At the RPBE level, the (111) surface of tetragonal ZrZnAl2 (#123) (remark: on (111), O next to Zr, H to Al and Zr) shows a barrier to splitting gaseous H2O in RPBE of 0.26 eV, a barrier to splitting adsorbed H2O in RPBE of 0.68 eV, a transition-state energy for splitting H2O in RPBE of 0.26 eV and an energy of H2O's fragments side by side in RPBE of -0.92 eV. At the RPBE level, the (111) surface of orthorhombic Ba2PdGeSi2 (#25) (remark: on the Si side of (111), with the saddle 0.35 eV below the gas) shows a barrier to splitting gaseous H2O in RPBE of 0.00 eV. At the RPBE level, the (10-11) surface of Mo3S3Br (R-3) (remark: on (10−11), O next to Mo, H to S) shows a barrier to splitting gaseous H2O in RPBE of 0.53 eV, a barrier to splitting adsorbed H2O in RPBE of 1.04 eV, a transition-state energy for splitting H2O in RPBE of 0.53 eV and an energy of H2O's fragments side by side in RPBE of 0.43 eV. At the RPBE level, the (010) surface of orthorhombic Sc2GaTe (#63) (remark: on (010), O next to Sc, H to Te) shows a barrier to splitting gaseous H2O in RPBE of 1.58 eV, a barrier to splitting adsorbed H2O in RPBE of 1.75 eV, a transition-state energy for splitting H2O in RPBE of 1.58 eV and an energy of H2O's fragments side by side in RPBE of 1.41 eV. According to RPBE, the (001) surface of tetragonal Fe6CoAu2 (#139) (remark: on (001), next to Au) has a barrier to splitting gaseous H2O in RPBE of 1.85 eV, a transition-state energy for splitting H2O in RPBE of 1.85 eV and an energy of H2O's fragments side by side in RPBE of 1.38 eV. At the RPBE level, the (001) surface of orthorhombic Ru3GeSi2 (#51) (remark: on (001), O next to Ge, H to Ru) shows a barrier to splitting gaseous H2O in RPBE of 1.16 eV, a transition-state energy for splitting H2O in RPBE of 1.16 eV and an energy of H2O's fragments side by side in RPBE of 0.41 eV. At the RPBE level, the (10-14) surface of rhombohedral Sc2AsP (#166) (remark: on (10−14), O next to Sc, H to P and Sc) shows a barrier to splitting gaseous H2O in RPBE of 0.30 eV, a barrier to splitting adsorbed H2O in RPBE of 0.78 eV and a transition-state energy for splitting H2O in RPBE of 0.30 eV. At the RPBE level, the (111) surface of cubic NiIr7 (#225) (remark: on the NiIr3 side of (111), next to Ir) shows a barrier to splitting gaseous H2O in RPBE of 0.69 eV, a transition-state energy for splitting H2O in RPBE of 0.69 eV and an energy of H2O's fragments side by side in RPBE of 0.20 eV. At the RPBE level, the (001) surface of tetragonal TaW2Pt (#129) (remark: on (001), next to Pt) shows a barrier to splitting gaseous H2O in RPBE of 0.60 eV, a barrier to splitting adsorbed H2O in RPBE of 0.78 eV, a transition-state energy for splitting H2O in RPBE of 0.60 eV and an energy of H2O's fragments side by side in RPBE of -0.13 eV. At the RPBE level, the (010) surface of orthorhombic Fe6AlB6 (#65) (remark: on (010), with the saddle 0.01 eV below the gas) shows a barrier to splitting gaseous H2O in RPBE of 0.00 eV. At the RPBE level, the (0001) surface of Zr3Pb2C2 (R-3m) (remark: on (0001), next to Pb) shows a barrier to splitting gaseous H2O in RPBE of 1.84 eV, a transition-state energy for splitting H2O in RPBE of 1.84 eV and an energy of H2O's fragments side by side in RPBE of 1.49 eV. According to RPBE, the (110) surface of CoBe4Si (F-43m) (remark: on (110), with the saddle 0.43 eV below the gas) has a barrier to splitting gaseous H2O in RPBE of 0.00 eV. According to RPBE, the (001) surface of orthorhombic WNi5Cu3 (#59) (remark: on (001), O next to Cu, H to Cu and Ni) has a barrier to splitting gaseous H2O in RPBE of 0.76 eV, a barrier to splitting adsorbed H2O in RPBE of 0.98 eV, a transition-state energy for splitting H2O in RPBE of 0.76 eV and an energy of H2O's fragments side by side in RPBE of -0.06 eV. According to RPBE, the (21-31) surface of rhombohedral Ni4Al3Si (#146) (remark: on the NiAl side of (21−31), O next to Al, H to Ni) has a barrier to splitting gaseous H2O in RPBE of 0.19 eV, a barrier to splitting adsorbed H2O in RPBE of 0.52 eV, a transition-state energy for splitting H2O in RPBE of 0.19 eV and an energy of H2O's fragments side by side in RPBE of -1.20 eV.